DFT-r2SCAN predicts that ScIrSn intermetallic (F-43m) has an elastic stiffness constant C44 of 34.76 GPa, a polycrystalline Poisson's ratio ν (Hill average) of 0.358, a polycrystalline longitudinal elastic wave velocity v_l of 4.414 km s⁻¹, a transverse elastic wave velocity in the polycrystal of 2.075 km s⁻¹ and a Debye temperature Θ_D from the average sound velocity of 250.9 K.
PET-OMAD-S (machine-learned potential) gives GeNb3C3Sn (R3m) an elastic stiffness constant C44 of 14.18 GPa, a polycrystalline Poisson's ratio ν (Hill average) of 0.406, a polycrystalline longitudinal elastic wave velocity v_l of 5.352 km s⁻¹, a transverse elastic wave velocity in the polycrystal of 2.129 km s⁻¹ and a Debye temperature Θ_D from the average sound velocity of 284.4 K.
PET-MAD-S 1.6 (machine-learned potential) predicts that beryllium zinc sulfide (BeZn4S5) (I-4m2) has an elastic stiffness constant C44 of 52.80 GPa, a polycrystalline Poisson's ratio ν (Hill average) of 0.288, a polycrystalline longitudinal elastic wave velocity v_l of 5.838 km s⁻¹, a transverse elastic wave velocity in the polycrystal of 3.185 km s⁻¹ and a Debye temperature Θ_D from the average sound velocity of 399.9 K.
DFT (LDA) predicts that LaZn intermetallic (Pm-3m) has an elastic stiffness constant C44 of 40.82 GPa, a polycrystalline Poisson's ratio ν (Hill average) of 0.299, a polycrystalline longitudinal elastic wave velocity v_l of 3.659 km s⁻¹, a transverse elastic wave velocity in the polycrystal of 1.960 km s⁻¹ and a Debye temperature Θ_D from the average sound velocity of 225.3 K.
DFT-r2SCAN predicts that MgYPd2 intermetallic (Fm-3m) has an elastic stiffness constant C44 of 24.69 GPa, a polycrystalline Poisson's ratio ν (Hill average) of 0.387, a polycrystalline longitudinal elastic wave velocity v_l of 4.231 km s⁻¹, a transverse elastic wave velocity in the polycrystal of 1.819 km s⁻¹ and a Debye temperature Θ_D from the average sound velocity of 229.5 K.
MACE-MPA-0 (machine-learned potential) predicts that Fe3GaPb2 (P6/mmm) has an elastic stiffness constant C44 of 33.96 GPa, a highest zone-center phonon frequency of the computed cell of 210.8 cm⁻¹, a polycrystalline Poisson's ratio ν (Hill average) of 0.305, a polycrystalline longitudinal elastic wave velocity v_l of 3.839 km s⁻¹, a transverse elastic wave velocity in the polycrystal of 2.033 km s⁻¹ and a Debye temperature Θ_D from the average sound velocity of 254.1 K.
DFT-PBEsol gives GaAl5N4P2 (P3m1) an elastic stiffness constant C44 of 59.91 GPa, a polycrystalline Poisson's ratio ν (Hill average) of 0.287, a calculated Vickers hardness (empirical relation) of 10.31 GPa, a polycrystalline longitudinal elastic wave velocity v_l of 8.256 km s⁻¹, a transverse elastic wave velocity in the polycrystal of 4.510 km s⁻¹ and a Debye temperature Θ_D from the average sound velocity of 632.1 K.
SOGGA11 predicts that calcium tin telluride (CaSnTe2) (P4/mmm) has an elastic stiffness constant C44 of 9.13 GPa, a polycrystalline Poisson's ratio ν (Hill average) of 0.290, a polycrystalline longitudinal elastic wave velocity v_l of 3.798 km s⁻¹, a transverse elastic wave velocity in the polycrystal of 2.066 km s⁻¹ and a Debye temperature Θ_D from the average sound velocity of 217.0 K.
SevenNet-0 (machine-learned potential) gives magnesium cadmium zinc telluride (MgCdZn4Te6) (P3m1) an elastic stiffness constant C44 of 11.62 GPa, a polycrystalline Poisson's ratio ν (Hill average) of 0.346, a polycrystalline longitudinal elastic wave velocity v_l of 3.382 km s⁻¹, a transverse elastic wave velocity in the polycrystal of 1.639 km s⁻¹ and a Debye temperature Θ_D from the average sound velocity of 173.8 K.
PET-OMAD-S+D3(BJ) (machine-learned potential) gives barium magnesium zirconium selenide (BaMgZrSe4) (P4/nbm) an elastic stiffness constant C44 of 4.38 GPa, a polycrystalline Poisson's ratio ν (Hill average) of 0.336, a polycrystalline longitudinal elastic wave velocity v_l of 3.031 km s⁻¹, a transverse elastic wave velocity in the polycrystal of 1.507 km s⁻¹ and a Debye temperature Θ_D from the average sound velocity of 163.7 K.
PET-OMAD-S (machine-learned potential) predicts that barium titanium vanadium oxide (BaTiV2O8) (P-3m1) has an elastic stiffness constant C44 of 27.65 GPa, a polycrystalline Poisson's ratio ν (Hill average) of 0.311, a polycrystalline longitudinal elastic wave velocity v_l of 5.561 km s⁻¹, a transverse elastic wave velocity in the polycrystal of 2.914 km s⁻¹ and a Debye temperature Θ_D from the average sound velocity of 389.9 K.
SevenNet-l3i5 (machine-learned potential) predicts that Ba2CuO2F (R-3m) has an elastic stiffness constant C44 of 12.02 GPa, a polycrystalline Poisson's ratio ν (Hill average) of 0.373, a polycrystalline longitudinal elastic wave velocity v_l of 3.434 km s⁻¹, a transverse elastic wave velocity in the polycrystal of 1.546 km s⁻¹ and a Debye temperature Θ_D from the average sound velocity of 183.4 K.
MACE-MPA-0 (machine-learned potential) predicts that palladium selenide (Pd3Se2) (R32) has an elastic stiffness constant C44 of 14.17 GPa, a polycrystalline Poisson's ratio ν (Hill average) of 0.367, a polycrystalline longitudinal elastic wave velocity v_l of 3.316 km s⁻¹, a transverse elastic wave velocity in the polycrystal of 1.521 km s⁻¹ and a Debye temperature Θ_D from the average sound velocity of 189.8 K.
PET-OMAD-S (machine-learned potential) gives In2AlP2As (P-3m1) an elastic stiffness constant C44 of 48.23 GPa, a polycrystalline Poisson's ratio ν (Hill average) of 0.297, a polycrystalline longitudinal elastic wave velocity v_l of 4.826 km s⁻¹, a transverse elastic wave velocity in the polycrystal of 2.591 km s⁻¹ and a Debye temperature Θ_D from the average sound velocity of 320.0 K.
MACE-MPA-0 (machine-learned potential) predicts that yttrium lead oxide (Y6Pb3O2) (I4/mmm) has an elastic stiffness constant C44 of 20.82 GPa, a polycrystalline Poisson's ratio ν (Hill average) of 0.288, a polycrystalline longitudinal elastic wave velocity v_l of 3.566 km s⁻¹, a transverse elastic wave velocity in the polycrystal of 1.946 km s⁻¹ and a Debye temperature Θ_D from the average sound velocity of 220.4 K.
PET-OMat-S (machine-learned potential) predicts that CdCu3O4 (R3m) has an elastic stiffness constant C44 of 9.08 GPa, a polycrystalline Poisson's ratio ν (Hill average) of 0.435, a polycrystalline longitudinal elastic wave velocity v_l of 4.811 km s⁻¹, a transverse elastic wave velocity in the polycrystal of 1.635 km s⁻¹ and a Debye temperature Θ_D from the average sound velocity of 237.0 K.
SevenNet-l3i5 (machine-learned potential) gives rubidium silver fluoride (RbAgF2) (R-3m) an elastic stiffness constant C44 of 2.09 GPa, a polycrystalline Poisson's ratio ν (Hill average) of 0.375, a polycrystalline longitudinal elastic wave velocity v_l of 2.407 km s⁻¹, a transverse elastic wave velocity in the polycrystal of 1.075 km s⁻¹ and a Debye temperature Θ_D from the average sound velocity of 119.7 K.
PET-MAD-S 1.6 (machine-learned potential) gives hafnium zirconium tungsten nitride (HfZr4WN6) (P3m1) an elastic stiffness constant C44 of 139.0 GPa, a polycrystalline Poisson's ratio ν (Hill average) of 0.228, a polycrystalline longitudinal elastic wave velocity v_l of 6.766 km s⁻¹, a transverse elastic wave velocity in the polycrystal of 4.019 km s⁻¹ and a Debye temperature Θ_D from the average sound velocity of 586.0 K.
SevenNet-0 (machine-learned potential) predicts that Th2NBiO (P3m1) has an elastic stiffness constant C44 of 38.67 GPa, a polycrystalline Poisson's ratio ν (Hill average) of 0.360, a polycrystalline longitudinal elastic wave velocity v_l of 3.846 km s⁻¹, a transverse elastic wave velocity in the polycrystal of 1.797 km s⁻¹ and a Debye temperature Θ_D from the average sound velocity of 212.3 K.
MACE-MPA-0 (machine-learned potential) gives titanium ruthenium oxide (TiRuO3) (R-3) (remark: doubtful: it relaxed to a cell whose proportions differ from the given one's by over 8%) an elastic stiffness constant C44 of 55.32 GPa, a polycrystalline Poisson's ratio ν (Hill average) of 0.414, a polycrystalline longitudinal elastic wave velocity v_l of 6.238 km s⁻¹, a transverse elastic wave velocity in the polycrystal of 2.393 km s⁻¹ and a Debye temperature Θ_D from the average sound velocity of 367.1 K.
DFT-PBEsol predicts that CaLaPdCu (F-43m) has an elastic stiffness constant C44 of 25.29 GPa, a polycrystalline Poisson's ratio ν (Hill average) of 0.328, a polycrystalline longitudinal elastic wave velocity v_l of 3.855 km s⁻¹, a transverse elastic wave velocity in the polycrystal of 1.952 km s⁻¹ and a Debye temperature Θ_D from the average sound velocity of 231.5 K.
HSE06+D3(BJ) predicts that ScGeSe3 (R-3) has an elastic stiffness constant C44 of 15.20 GPa, a highest zone-center phonon frequency of the computed cell of 343.2 cm⁻¹ and a polycrystalline Poisson's ratio ν (Hill average) of 0.231.
DFT-PBEsol predicts that V5Mo2 (R-3m) has an elastic stiffness constant C44 of 66.78 GPa, a polycrystalline Poisson's ratio ν (Hill average) of 0.396, a polycrystalline longitudinal elastic wave velocity v_l of 6.036 km s⁻¹, a transverse elastic wave velocity in the polycrystal of 2.502 km s⁻¹ and a Debye temperature Θ_D from the average sound velocity of 353.4 K.
PET-OMAD-S (machine-learned potential) predicts that TiCuGa2 intermetallic (P4/mmm) has an elastic stiffness constant C44 of 57.94 GPa, a polycrystalline Poisson's ratio ν (Hill average) of 0.287, a polycrystalline longitudinal elastic wave velocity v_l of 5.035 km s⁻¹, a transverse elastic wave velocity in the polycrystal of 2.751 km s⁻¹ and a Debye temperature Θ_D from the average sound velocity of 378.7 K.